Compound & Symmetry & Case & observed & Method & Remark & Result \\
\hline
U3Ni3Bi4 & I-43d & - & - & r²SCAN & - & largest atom-resolved magnetic moment 2.19 μ_B; volume magnetization μ0M 0.00 T \\
SnGeClF₃ & P2₁3, No. 198 & - & - & derived from HSE06, and from the study of self-trapping (r2SCAN+rVV10, with the carrier's self-interaction removed), with any spin-orbit correction & - & calculated bandgap with any SOC correction, minus the depth of the hole polaron level 2.05 eV \\
PrCuGe₃ & Cmmm, No. 65 & - & - & r²SCAN & - & volumetric mass density 7.11 g/cm3; formation energy ΔEcp relative to the most competing phases 56 meV/atom; electronic DOS g(EF) 0.26 per eV per atom \\
HgMo₂Te₄ & P3̄m1, No. 164 & - & - & r2SCAN+rVV10 & - & B0 37 GPa \\
Al₂O₃ & C2/c, No. 15 & (010)-oriented surface & Al2O3 (phase not stated): mean surface energy 0.905 J/m² (polycrystal) & GGA-PBEsol & - & γ_surf 1.49 J m⁻² \\
WCoP & P6̄2m, No. 189 & (112̄1)-oriented surface & - & RPBE & on the CoP side of (11−21), next to Co and W & DFT-RPBE N₂ dissociation barrier starting from the gas-phase molecule 0.37 eV; dissociation barrier of adsorbed N₂ (RPBE) 1.08 eV; transition-state energy ETS for dissociative adsorption of N₂ with the RPBE functional 0.37 eV; final-state energy EFS for N₂ dissociation (adjacent fragments, RPBE) -2.54 eV \\
L12 MnNi₃ & - & - & - & r²SCAN & - & volumetric mass density 8.59 g/cm3; formation energy ΔEcp relative to the most competing phases -33 meV/atom; energy of cohesion 4.50 eV atom⁻¹; electronic DOS g(EF) 0.44 per eV per atom \\
Au2Si9O19 & Cmcm & - & - & HSE06 & - & V/N 20.1 Å³ per atom \\
Li3Cu3Zn2Al6SeS13 & P1 & - & - & HSE06 & - & ΔEf -1.12 eV atom⁻¹ \\
Zn₃N₂ & P3̄m1, No. 164 & - & - & r²SCAN & - & magnetic moment 0.00 μB/atom \\
CaAl₂C₂ & P3̄m1, No. 164 & - & - & GW (G0W0@r2SCAN) & - & calculated band gap 1.86 eV \\
GdBi₅Ge₆Te₁₅ & P31m, No. 157 & - & - & HSE06 & - & calculated band gap 1.28 eV \\
Ti6O7 & P3121 & - & - & r²SCAN & - & average surface energy γ_avg of the Wulff particle 1.38 J m⁻²; particle flatness (Wulff model) 1.19; elongation of the Wulff shape 1; sphericity of the equilibrium crystal shape 0.88; formation energy of a 5 nm nanoparticle -2.780 eV atom⁻¹ \\
Ba₂(O₂)₅ & C2/m, No. 12 & - & - & r2SCAN+rVV10 & - & V/N 15.3 Å³ per atom \\
MgIrZn & Imma, No. 74 & - & - & r²SCAN & the magnetic order is undecided & largest atom-resolved magnetic moment 0.18 μ_B; volume magnetization μ0M 0.00 T; modulus of the electron spin polarization P(EF) 0.00 %; E(lowest non-FM order) − E(FM) -1 meV per magnetic atom \\
As7Cl3 & P-3 & - & - & r2SCAN+rVV10 & - & B0 20 GPa \\
BiTa3O9 & P21/m & - & - & HSE06 & - & V/N 13.0 Å³ per atom \\
Cs₂Rb₂BaSrTh₂O₈ & C2/m, No. 12 & (001)-oriented surface & - & HSE06, as a correction to r2SCAN & about 1.7 eV more on a face of like energy & ionisation potential at the HSE06 level 2.05 eV; HSE06 electron affinity -1.82 eV \\
Al₃SbTe₃ & Pc, No. 7 & - & - & HSE06 & - & calculated smallest direct band-gap energy Eg,dir 1.80 eV; calculated Eg (with SOC) 1.64 eV \\
CaTi₄SiN₃ & Cmcm, No. 63 & - & - & r²SCAN & - & V/N 13.6 Å³ per atom \\
Zr₁₅WN₁₆ & Im3̄m, No. 229 & (100)-oriented surface & - & r²SCAN & - & γ_surf 1.56 J m⁻² \\
Ga3Zr8Si5Te8 & P-4m2 & (001) surface & - & r²SCAN & - & γ_surf 0.06 J m⁻² \\
ThZrBi & I4/mmm & (001) surface & - & r2SCAN+rVV10 & - & γ_surf 1.21 J m⁻² \\
SrCaBiTaO₆ & P2₁, No. 4 & - & - & r²SCAN & - & V/N 14.0 Å³ per atom \\
ZnSbO₃F & Cm, No. 8 & (010)-oriented surface & - & r2SCAN+rVV10 & a learned potential puts a cut that couldn't be used 0.33 J/m² lower & semilocal ionisation potential IP = E_vac − EV 8.28 eV; semilocal electron affinity χ = E_vac − EC 6.41 eV \\
NiZn₃ & P6₃/mmc, No. 194 & (112̄0)-oriented surface, without spin polarization & - & r²SCAN & - & work function Φ 4.29 eV \\
Na₂Si₂₅C₂₄H₁₅I & P1, No. 1 & - & - & r2SCAN+rVV10 & - & hole polaron level above the VBM 1.81 eV; self-trapping energy EST of a hole 0.92 eV \\
Ca₂Hf₃O₈ & C2/m, No. 12 & - & - & HSE06 & - & V/N 14.2 Å³ per atom \\
Ta₁₅Se₂₈ & P321, No. 150 & - & - & r2SCAN+rVV10 & - & volumetric mass density 8.57 g/cm3; energy of cohesion 5.58 eV atom⁻¹; electronic DOS g(EF) 0.38 per eV per atom \\
LiAgAlBS₄ & I4̄, No. 82 & P dopant on a S site (PS) & - & the study of a defect (r2SCAN, along one configuration coordinate) & - & width of the acceptor-related luminescence band at room temperature 0.31 eV; defect Huang-Rhys factor S 5.2 \\
ThPI & R3̄m, No. 166 & Si dopant on a P site (SiP) & - & the study of a defect (r2SCAN+rVV10, along one configuration coordinate) & - & width of the acceptor-related luminescence band at room temperature 0.35 eV; defect Huang-Rhys factor S 46.6 \\
HfTiTc & I4mm & no spin & - & r²SCAN & - & volumetric mass density 10.37 g/cm3; energy of cohesion 6.12 eV atom⁻¹; electronic DOS g(EF) 1.14 per eV per atom \\